- D022 TiAl3 (I4/mmm), (100) surface, 3.8 Å film: DFT-PBEsol DOS near E_F (about ±0.2 eV) 1.063 states/eV per atom
- Cu2 In1 La1 O4 (C2/m): DFT-PBE bulk elastic modulus 105 GPa
- rock-salt RbCl (Fm-3m), (001) surface, 19.6 Å film: LAK computed lowest direct band-gap energy E_dir 5.414 eV; vs experiment: bulk RbCl (NaCl type, Fm-3m): band gap 8.2 eV
- C4 Mo1 Nb1 Zr2 (P-1): DFT-r2SCAN DOS near E_F (about ±0.4 eV) 0.342 states/eV per atom